According to rev-vdW-DF2//r2SCAN+rVV10, the reaction BuPO3H2 → C4H10O3P* + H* (by C-H scission; BuPO3H2 = butylphosphonic acid) on clean Pt(111) (1.07 nm² surface unit cell) (remark: r2SCAN+rVV10 missed its lab check on barriers; its electronic state is in doubt) has a reaction barrier from the adsorbed state of 0.96 eV and an ETS relative to the separated reactants of -0.31 eV. According to HSE06, the vacancy–As complex (V_Si–As_Si) in Si (charge 0, spin 1/2, about Cs symmetry, nucleus: Si with 4 Si at 2.36 Å, 5.91 Å from the atom with the most spin) (remark: the isotropic part lacks core polarization) has a ²⁹Si a_iso of -11.6 MHz and a silicon-29 dipolar hyperfine coupling constant (A∥ − A_iso)/2 of -1.92 MHz. According to ωB97M-V/SMD//B3LYP-D4, the aqueous cleavage of the Ge-O bond of Ge(GeH3)3-OH (a cluster model of germanium) by F⁻ (3 further explicit waters, etchant at 1 mol/L, associative path) (remark: this method missed its lab check) has a Gibbs energy change ΔG for forming the prereaction complex from the separated reactants at 25 °C of 27.9 kJ/mol, a free energy ΔG of the reaction intermediate referenced to infinitely separated reactants (adduct, 25 °C) of 43.7 kJ/mol, a relative Gibbs energy of TS2 (Ge-O cleavage and H transfer, 25 °C, separated reactants = 0) of 75.0 kJ/mol and a Gibbs free energy of the product complex relative to the separated reactants at 25 °C of 55.7 kJ/mol. According to r²SCAN, the 14 O atoms (those within 4 Å of the defect) at an O vacancy (charge 0; the missing O was bonded to 1 In and 3 Zn; nearest metals Zn at 1.8 Å, Zn at 1.8 Å, Zn at 1.8 Å, In at 2.2 Å and Zn at 3.1 Å) in amorphous indium-zinc oxide (1:3 In:Zn) (remark: not checked against measurements; a learned potential made the glass; includes a lasting rearrangement of the glass) has a mean initial-state chemical shift in O 1s binding energy with respect to the same sites in the defect-free host of 0.00 eV. According to transition-state theory on PBE0-D3(BJ), the gas-phase reaction InH2Me → InH + CH4 (remark: not checked against measurements) has a log10 k∞ (s⁻¹) at 200 °C of -11.6, a log10 k∞ (s⁻¹) at 300 °C of -7.2 and a log10 k∞ (s⁻¹) at 400 °C of -4.1. According to r²SCAN, an In dopant on a Sc site in bixbyite Sc2O3 (site 8a, first coordination shell 6 × O, average site–O distance 2.12 Å) has a nearest-neighbour distance dNN of In (neighbour: O), charge 0 of 2.16 Å, an In off-site displacement, q = 0 of 0.00 Å, a nearest-neighbour distance dNN of In (neighbour: O), charge -2 of 2.46 Å and an In off-site displacement, q = -2 of 0.54 Å. At the harmonic transition-state theory on RPBE//rev-vdW-DF2 level, the reaction Ta(NH2)Br4* → Ta(NH)Br4* + H* on N-terminated ε-TaN(10-11) (remark: only an estimate, as no saddle converged; a reactant or product has no intact minimum) shows a log10 of the reverse rate constant in s⁻¹ at 300 °C, per site at unit coverages of -4.5. At the ωB97M-V//ωB97X-D3(BJ) level, the gas-phase dissociative electron attachment e⁻ + Si(OtBu) → Si + OtBu⁻ (remark: not checked against measurements) shows a thermodynamic threshold energy at 0 K of 2.85 eV.